{"formula": "BBr3/W(110)", "xc": "RPBE//rev-vdW-DF2", "remark": "the same calculation in rev-vdW-DF2 missed its lab check; some starts fell apart, so it may be short-lived", "adsorption energy E_ads (negative = bound) [eV]": 0.09, "ΔE_f (vs. HBr(g), BH3(g), H2(g)) [eV]": -1.76}
{"formula": "monoclinic hafnium oxide", "sg": "P21/c, no. 14", "case": "interstitial Au atom, charge +1, atom: O with 1 Au at 2.07 Å and 3 Hf at 2.15 to 2.22 Å, 2.1 Å from the defect", "xc": "r2SCAN meta-GGA", "ground-state q_Bader(O) [e]": -1.15, "defect-induced change in the Bader charge on oxygen [e]": 0.14}
{"formula": "gaseous TeCl4⁺", "case": "doublet, cation of: tellurium tetrachloride", "xc": "ωB97X-D3(BJ)", "shortest centre–ligand Te–Cl bond distance [Å]": 2.233, "largest Te–Cl separation between centre and ligand [Å]": 2.342, "smallest ∠(Cl–Te–Cl) [°]": 98, "∠(Cl–Te–Cl)_max [°]": 154}
{"formula": "gaseous PH(SiMe3)", "case": "name: hydrido(trimethylsilyl)phosphorus", "xc": "ωB97M-V//ωB97X-D3(BJ)", "remark": "not checked against measurements", "ionization energy (adiabatic, cation rearranged) [eV]": 7.04}
{"formula": "H2S adsorbed on AlN(10-10), with one NH2 on each top Al and one H on each top N", "case": "coverage 1.08 per nm², intact", "xc": "ωB97M-V//r2SCAN+rVV10", "remark": "not checked against measurements; at best metastable, as a reacted form is lower in r2SCAN+rVV10", "adsorption energy (negative if bound) [eV]": -0.30}
{"formula": "pristine NiSi(010) in the Pnma setting with b as the smallest lattice parameter", "case": "C atom (bonded to 3 H and C) of intact adsorbed Pt(MeCp)Me3, 0.89 nm⁻² coverage", "xc": "r2SCAN ΔSCF on r2SCAN+rVV10 geometries", "remark": "not checked against measurements; the thin slab distorts; the surface is metastable, as it has a lower form; partly dissociated, with a bond stretched by over 18%; at best metastable, as a reacted form is lower", "initial-state part of the C 1s shift (relative to C bonded to 3 H and C in gaseous Pt(MeCp)Me3, after adding the adsorbate-free surface's work function) [eV]": 0.56}
{"formula": "Si0.5Ge0.5(100)-2×1 with one H saturating the dangling bond of each dimer atom", "case": "etch step (*Ge)2(*GeH)Si(OH) + H2O(g) → (*Ge)2Si(OH)2 + *GeH2 (H2O breaking the Si-Ge dimer bond), at the Si atom initially bonded to one O (1.66 Å) and three Ge (2.39, 2.39, 2.46 Å), 2.46 Å bond cleaved, 1.22 nm² surface cell", "xc": "r2SCAN+rVV10", "remark": "not checked against measurements; one random arrangement of the alloy", "binding energy of the reactant to the surface (negative if bound) [eV]": -0.48, "reaction energy from separated reactants to product [eV]": -1.00, "product energy relative to the separated reactants at the best site found [eV]": -1.06}
{"formula": "Cl-covered Si(001)-2×1, strained by +1.5% in its plane", "case": "reaction SiH4(g) + Cl* → H* + SiH3Cl(g) (exchange with a surface group; the two bonds swap partners) at a surface Si atom, 2.44 nm² cell", "xc": "r2SCAN+rVV10", "transition-state interatomic distance of the H–Si bond made in the reaction [Å]": 1.62, "transition-state interatomic distance of the Si–Cl bond made in the reaction [Å]": 2.48, "TS bond length of the H–Si bond that is cleaved [Å]": 1.70, "TS bond length of the Si–Cl bond that is cleaved [Å]": 2.45, "lower bound on the imaginary frequency of the transition state [cm⁻¹]": 314}
{"formula": "crystalline SnF4", "sg": "I4/mmm", "case": "etch reaction SnF4(s) + 3 Hacac(g) → SnF(acac)3(g) + 3 HF(g)", "xc": "RPBE//r2SCAN+rVV10", "remark": "only r2SCAN+rVV10 has a lab check's verdict", "ΔE_overall per atom removed [eV]": 1.15}
{"formula": "rutile-phase TiO2 containing 1 Sc in place of Ti and 1 F in place of O per 16 formula units", "case": "lowest-energy config. found, zero-stress cell, s.g. Cm, ideal-rutile axes a ≤ b, monodomain, const. strain, 0 K", "xc": "r2SCAN+rVV10 with PBEsol's Born charges and ε∞", "remark": "this method missed its lab check; a very soft mode makes the permittivity uncertain along one axis; functionals disagree on how polar it is; the cell is polar, so this may be a frozen ferroelectric's response; undoped rutile TiO2 comes out much too soft", "smallest principal static dielectric constant ε_s,min": 239, "median eigenvalue of the static permittivity tensor ε_s": 540, "largest eigenvalue of the static dielectric tensor": 620}
{"formula": "Hf0.5Zr0.5O2:Gd (Pca2₁, 12.5% cation-site substitution, 3.12% of O sites vacant for charge balance)", "case": "(001)-oriented film at 0% biaxial strain, single Hf14Zr14Gd4O62 special quasirandom structure", "xc": "DFT (PBEsol)", "remark": "not checked against measurements", "average clamped static dielectric constant": 25.6, "through-thickness static dielectric constant at fixed strain": 28.9, "average high-frequency dielectric constant ε_∞": 5.17, "static relative permittivity ε_r along the long axis a at constant strain": 21.9, "κ along b (static, fixed strain)": 26.0, "ε_cc(0) at fixed strain, c being the polar axis": 28.9}
{"formula": "a shorted capacitor of wurtzite Al0.67Sc0.33N (0001) between Zr-ended ZrB2(0001) electrodes", "case": "8 cation planes thick, ordered alloy with zigzag chains of the rarer cation, AlB2-type ZrB2 strained to fit the film, abrupt single-domain model", "xc": "RPBE on r2SCAN+rVV10 geometries", "remark": "the same calculation in HSE06 missed its lab check; carriers spilled into the film in r2SCAN+rVV10, so barriers and fields reflect a pinned band edge, not the interface", "E_C − E_F at the interface that the polarisation points away from [eV]": -0.35, "electron Schottky barrier height with polarization pointing toward the interface [eV]": 1.05, "Φ_p (P pointing away from the interface) [eV]": 3.44, "hole SBH at the interface on the head side of the polarization vector [eV]": 2.04}